First-principles data

Crystal  Symmetry  Method  Enthalpy of formation [eV atom⁻¹]
InGaB2N4  P3m1  RPA@r²SCAN  -0.18